Formula & Symmetry & Method & Result \\
\hline
LaNi5Zn7 & Imm2 & r²SCAN & states at the Fermi level per eV per atom of its element (La 5d) 0.78; states at the Fermi level per eV per atom of its element (La 4f) 0.064; states at the Fermi level per eV per atom of its element (Ni 3d) 0.41; states at the Fermi level per eV per atom of its element (Zn 3d) 0.010 \\
Ba3RhIn & C2/m & r²SCAN & states at the Fermi level per eV per atom of its element (Ba 5d) 0.43; states at the Fermi level per eV per atom of its element (Rh 4d) 0.11; states at the Fermi level per eV per atom of its element (In 5s) 0.009; states at the Fermi level per eV per atom of its element (In 5p) 0.62 \\
Al$_{10}$Co$_{2}$Sc & Cmcm, No. 63 & r²SCAN & states at the Fermi level per eV per atom of its element (Sc 3d) 0.95; states at the Fermi level per eV per atom of its element (Co 3d) 0.45; states at the Fermi level per eV per atom of its element (Al 3p) 0.16 \\
Zn$_{3}$NiBa & Cmcm, No. 63 & r²SCAN & states at the Fermi level per eV per atom of its element (Ba 5d) 0.79; states at the Fermi level per eV per atom of its element (Ni 3d) 0.41; states at the Fermi level per eV per atom of its element (Zn 3d) 0.007 \\
Cu$_{3}$Ag$_{4}$RbF$_{12}$ & Im$\bar{3}$, No. 204 & r2SCAN+U & states at the Fermi level per eV per atom of its element (Ag 4d) 1.01; states at the Fermi level per eV per atom of its element (Cu 3d) 0.033; states at the Fermi level per eV per atom of its element (F 2p) 0.14 \\
Zn$_{3}$PdSr$_{2}$ & Fmmm, No. 69 & r²SCAN & states at the Fermi level per eV per atom of its element (Sr 4d) 0.56; states at the Fermi level per eV per atom of its element (Pd 4d) 0.12; states at the Fermi level per eV per atom of its element (Zn 3d) 0.006 \\
Sn$_{3}$CoY & Cmmm, No. 65 & r²SCAN & states at the Fermi level per eV per atom of its element (Y 4d) 0.69; states at the Fermi level per eV per atom of its element (Co 3d) 1.18; states at the Fermi level per eV per atom of its element (Sn 5s) 0.031; states at the Fermi level per eV per atom of its element (Sn 5p) 0.23 \\
SnAlNi$_{6}$ & P4/mmm, No. 123 & r²SCAN & states at the Fermi level per eV per atom of its element (Ni 3d) 0.43; states at the Fermi level per eV per atom of its element (Al 3p) 0.12; states at the Fermi level per eV per atom of its element (Sn 5s) 0.073; states at the Fermi level per eV per atom of its element (Sn 5p) 0.17 \\
VSiAs & P4/nmm, No. 129 & r²SCAN & states at the Fermi level per eV per atom of its element (V 3d) 0.37; states at the Fermi level per eV per atom of its element (Si 3p) 0.021; states at the Fermi level per eV per atom of its element (As 4s) 0.009; states at the Fermi level per eV per atom of its element (As 4p) 0.057 \\
Ni6RhPt5 & Immm & r²SCAN & states at the Fermi level per eV per atom of its element (Ni 3d) 1.32; states at the Fermi level per eV per atom of its element (Rh 4d) 0.88; states at the Fermi level per eV per atom of its element (Pt 5d) 0.53 \\
YFe4Ni8 & I4/mmm & r²SCAN & states at the Fermi level per eV per atom of its element (Y 4d) 0.36; states at the Fermi level per eV per atom of its element (Fe 3d) 0.71; states at the Fermi level per eV per atom of its element (Ni 3d) 0.97 \\
Ag2ScTe3 & C2/m & r2SCAN+rVV10 & states at the Fermi level per eV per atom of its element (Ag 4d) 0.13; states at the Fermi level per eV per atom of its element (Sc 3d) 0.23; states at the Fermi level per eV per atom of its element (Te 5s) 0.007; states at the Fermi level per eV per atom of its element (Te 5p) 0.59 \\